Computed values

Calculations on tetragonal WCrBiO6 in #102 with r2SCAN+U yield an electron mass (in the ab plane) of 3.5 m_e and an electron mass (along c) of 15 m_e.

Calculations on orthorhombic MgCu2Se2 in #58 with DFT-r2SCAN yield an electron mass (along a) of 0.078 m_e, an electron mass (along c) of 0.089 m_e and an electron mass (along b) of 0.091 m_e.

With r2SCAN+rVV10, we obtain for K2TcI4Br2 in C2/m an electron mass (at 5° from the normal to the ab plane) of 1.4 m_e, an electron mass (at 5° from a) of 2.4 m_e and an electron mass (along b) of 6.4 m_e.

With r2SCAN+rVV10, we obtain for monoclinic CdBaSb in #12 an electron mass (along b) of 0.20 m_e, an electron mass (at 7° from [10−1]) of 0.34 m_e and an electron mass (at 22° from the normal to the ab plane) of 1.6 m_e.

With DFT-r2SCAN, we obtain for monoclinic Al4Y2Sr6O15 in #5 an electron mass (along b) of 0.43 m_e, an electron mass (at 27° from the normal to the ab plane) of 0.45 m_e and an electron mass (at 27° from a) of 0.48 m_e.

Calculations on triclinic MnAg2KCl8 in #2 with r2SCAN+U+rVV10 yield an electron mass (at 20° from [1−1−1]) of 0.50 m_e and an electron mass (at 4° from [111]) of 14 m_e.

Calculations on trigonal MoFe2Sr3O9 in #164 with r2SCAN+U yield an electron mass (in the ab plane) of 1.5 m_e and an electron mass (along c) of 3.8 m_e.

With r2SCAN+U, we obtain for Sr13Mn8O30 in P-1 an electron mass (normal to the ac plane) of 8.9 m_e and an electron mass (along a) of 11 m_e.

With r2SCAN+rVV10, we obtain for C10H9ClN2O6 in P-1 an electron mass (at 23° from [1−10]) of 12 m_e, an electron mass (at 22° from [110]) of 27 m_e and an electron mass (at 9° from the normal to the ab plane) of 47 m_e.

Calculations on monoclinic CrB2F8 in #15 with r2SCAN+U yield an electron mass (along [101]) of 2.5 m_e.

With r2SCAN+rVV10, we obtain for triclinic C6H7ClINO4 in #2 an electron mass (at 13° from the normal to the bc plane) of 2.4 m_e, an electron mass (at 19° from [11−1]) of 6.9 m_e and an electron mass (at 10° from [011]) of 8.4 m_e.

With DFT-r2SCAN, we obtain for triclinic K2Cr2O7 (potassium dichromate) in #2 an electron mass (at 10° from [1−10]) of 27 m_e and an electron mass (at 15° from [110]) of 39 m_e.